Simulation summary

Crystal; Case; Functional; Remark; Result
platinum cluster (n = 3) on a bare AlN(101̄0) substrate; most favorable adsorption geometry found, cluster unreacted with the surface; DFT (PBEsol); the same calculation in r2SCAN+rVV10 missed its lab check; "average adatom–adatom binding energy per atom of the cluster, isolated-adatom reference (positive = attractive) 0.57 eV; detachment energy of one atom to an isolated adatom 1.16 eV; ΔE per atom relative to bulk metal 1.38 eV"
amorphous InGaZnO4 of low density (5.53 g/cm³); "O atom (neighbours Ga at 1.84 Å (which has 3 O), Zn at 1.95 Å (4 O), In at 2.16 Å (6 O); 3.06 Å from the defect) at an O vacancy (charge 0; the missing O was bonded to 1 In, 2 Ga and 1 Zn; nearest metals Ga at 1.7 Å, Zn at 1.8 Å, In at 2.4 Å, Ga at 2.5 Å and Ga at 3.4 Å)"; r2SCAN meta-GGA; "not checked against measurements; a learned potential made the glass; with the core hole its sign may differ"; "O 1s BE shift (initial state only) vs. mean O BE of the defect-free film -0.78 eV; initial-state O 1s core-level shift (CLS) from the same atom's binding energy in the pristine structure -0.34 eV"
methylated amorphous SiO₂ as a model for SiOCH, with 2.8 Si–CH₃ nm⁻² and 1.4 OH nm⁻²; "RuO4 adsorbed on a full inhibitor layer of pivalic acid (bound by tBuCOOH + OH* → C5H9O2* + H2O; 0.7 per nm²), slab cell with a surface area of 1.45 nm²"; rev-vdW-DF2//r2SCAN+rVV10; "not checked against measurements; one patch of a glass that a learned potential made; the slab may have a lower form"; molecular ΔE_ads (negative for binding) -0.46 eV
amorphous phase of In-Ga-Zn-O with 4:2:3 cation stoichiometry; O atom (bonded to 3 In and 1 Ga at 1.83 to 2.58 Å), defect-free, melt-quenched sample 3; HSE06 on r2SCAN geometries; "such values missed their lab check; a learned potential made the glass"; ¹⁷O quadrupolar coupling constant C_Q 3.41 MHz
non-polar orthorhombic (Pbcn) HfO2 with Si on 6.25% of the cation sites; stress-free, one quasi-random Hf30Si2O64 cell; DFT (PBEsol); not checked against measurements; "pseudocubic short-axis length 4.875 Å; median of the three pseudocubic lattice parameters 5.138 Å; length of the longest pseudocubic cell edge 5.632 Å"
amorphous Al2O3 with 7.2 OH per nm²; "reaction O-H* + MoOF4 → O-MoOF3* + HF at a full inhibitor layer of aniline (bound by aniline + OH* → C6H6N* + H2O; 4.5 per nm²), less one molecule per cell,, 1.11 nm² cell, gas at 10 Pa"; transition-state theory on r2SCAN+rVV10; "not checked against measurements; a higher saddle may lie on the way; one patch of a glass that a learned potential made; other bonds change too; the slab has a lower form; with estimated vibrations"; "log10 of the site-normalized net reaction rate in s⁻¹ at 250 °C, with competing channels neglected -3.3; log10 of the site-normalized net reaction rate in s⁻¹ at 400 °C, with competing channels neglected -2.8; log10 of the site-normalized net reaction rate in s⁻¹ at 550 °C, with competing channels neglected -2.4"
reaction AlH(N(CH3)2)2* → AlH(N(CH3)2)* + N(CH3)2* on Al/Sc-terminated Al3Sc(111); -; harmonic transition-state theory on optB88-vdW//rev-vdW-DF2; the same calculation in rev-vdW-DF2 missed its lab check on barriers; "log₁₀ of the forward rate constant kf (s⁻¹) at 200 °C 5.5; log₁₀ of the forward rate constant kf (s⁻¹) at 300 °C 6.9; log₁₀ of the forward rate constant kf (s⁻¹) at 400 °C 7.8; log10 of the reverse reaction rate per site in s⁻¹ at unit coverages and 300 °C 8.5; base-10 logarithm of the reactive sticking coefficient at 300 °C 0.0"
uncovered (110) face of molybdenum; "N atom (in C8H24N4Ta; bonded to 2 C and Ta; one of 2 alike) of reacted Ta(NMe2)5 (split into C8H24N4Ta (on Mo) and C2H6N (on Mo)), surface coverage 0.89 nm⁻²"; r2SCAN on r2SCAN+rVV10 geometries; "other products may be lower; the hole is probably overscreened in this small cell; a charge-transfer final state, so the main line may lie higher"; "Bader charge of N with the core hole (hole charge included) -1.18 e; change in adsorbate Bader electron population from the ground state to the core-hole state (overestimates electron transfer) 0.88"